Ca2FePdO6 (space group P2_1/c) by r²SCAN → quadrupole splitting of ⁵⁷Fe 0.35 mm/s
MgFeGe2O6 (space group C2/c) by r²SCAN → quadrupole splitting of ⁵⁷Fe 2.71 mm/s